Computed values

formula, symmetry, system, method, surface energy [J/m2]
NbNi(331) slab, #227, no spin, r²SCAN, 2.6
Na4Pd2O(001) slab, #129, -, r²SCAN, 0.4
YGaC3(0001) slab, #191, -, r²SCAN, 0.7
MgPdSn(331) slab, #216, -, r²SCAN, 1.0